We ran r²SCAN on tetragonal RhPd3 (I4/mmm) and found that its maximum local magnetic moment is 1.31 μB, its magnetisation μ0M is 0.51 T, its absolute value of the spin polarization at EF is 44 % and its energy advantage of parallel spin alignment over the best alternative arrangement is 113 meV per magnetic atom.
When monoclinic Sc2Mn2C3 (C2/m) is calculated with r²SCAN, the maximum local magnetic moment is 1.72 μB, the magnetisation μ0M is 0.00 T, the absolute value of the spin polarization at EF is 0.00 % and the energy advantage of parallel spin alignment over the best alternative arrangement is -103 meV per magnetic atom.
When gamma-trititanium pentoxide is calculated with r2SCAN+rVV10, the maximum local magnetic moment is 0.51 μB, the magnetisation μ0M is 0.27 T and the energy advantage of parallel spin alignment over the best alternative arrangement is 4 meV per magnetic atom.
We ran r²SCAN on rhombohedral Co2Rh3 (R-3m) and found that its maximum local magnetic moment is 2.20 μB, its magnetisation μ0M is 0.00 T, its absolute value of the spin polarization at EF is 0.00 % and its energy advantage of parallel spin alignment over the best alternative arrangement is -25 meV per magnetic atom.
We ran r2SCAN+rVV10 on monoclinic Ce4OsGa (C2/c) (remark: the magnetic order is undecided) and found that its maximum local magnetic moment is 0.45 μB, its magnetisation μ0M is 0.13 T, its absolute value of the spin polarization at EF is 24 % and its energy advantage of parallel spin alignment over the best alternative arrangement is 1 meV per magnetic atom.
When tetragonal Co2O(PO4) (I41/amd) is calculated with r²SCAN, the maximum local magnetic moment is 2.68 μB, the magnetisation μ0M is 0.00 T, the absolute value of the spin polarization at EF is 0.00 % and the energy advantage of parallel spin alignment over the best alternative arrangement is -122 meV per magnetic atom.
When Sn3Ge8VTe12 (Cm) is calculated with r2SCAN+rVV10 (remark: the magnetic order is undecided), the maximum local magnetic moment is 2.63 μB, the magnetisation μ0M is 0.05 T and the energy advantage of parallel spin alignment over the best alternative arrangement is 3 meV per magnetic atom.
We ran r²SCAN on triclinic Lu17Al6ZrO36 (P1) (remark: the magnetic order is undecided) and found that its maximum local magnetic moment is 0.27 μB and its magnetisation μ0M is 0.02 T.
We ran r2SCAN+U on monoclinic Ga2V4O9 (C2/c) and found that its maximum local magnetic moment is 1.51 μB, its magnetisation μ0M is 0.00 T and its energy advantage of parallel spin alignment over the best alternative arrangement is -12 meV per magnetic atom.
We ran r2SCAN+rVV10 on tetragonal Sc5Se4 (I4/m) (remark: the magnetic order is undecided) and found that its maximum local magnetic moment is 0.24 μB, its magnetisation μ0M is 0.00 T, its absolute value of the spin polarization at EF is 0.00 % and its energy advantage of parallel spin alignment over the best alternative arrangement is -1 meV per magnetic atom.
When orthorhombic Nd3FeO6 (Cmc21) is calculated with HSE (remark: 4f moments left out; the magnetic order is undecided), the maximum local magnetic moment is 3.77 μB, the magnetisation μ0M is 0.39 T and the energy advantage of parallel spin alignment over the best alternative arrangement is 1 meV per magnetic atom.
When CdInCrS4 (Imma) is calculated with r2SCAN+rVV10, the maximum local magnetic moment is 2.77 μB, the magnetisation μ0M is 0.00 T and the energy advantage of parallel spin alignment over the best alternative arrangement is -9 meV per magnetic atom.
When monoclinic Ca2RhIrO6 (P21/c) is calculated with r²SCAN, the maximum local magnetic moment is 0.67 μB, the magnetisation μ0M is 0.20 T, the absolute value of the spin polarization at EF is 99 % and the energy advantage of parallel spin alignment over the best alternative arrangement is 17 meV per magnetic atom.
We ran r²SCAN on triclinic Y7WSi8O28 (P1) (remark: the magnetic order is undecided) and found that its maximum local magnetic moment is 1.50 μB, its magnetisation μ0M is 0.06 T and its energy advantage of parallel spin alignment over the best alternative arrangement is 0.0 meV per magnetic atom.
When monoclinic NbV15P64 (C2) is calculated with r²SCAN (remark: the magnetic order is undecided), the maximum local magnetic moment is 1.71 μB and the magnetisation μ0M is 0.00 T.
When Ti2Si2O7 (C2/m) is calculated with r2SCAN+U, the maximum local magnetic moment is 0.73 μB, the magnetisation μ0M is 0.00 T and the energy advantage of parallel spin alignment over the best alternative arrangement is -10 meV per magnetic atom.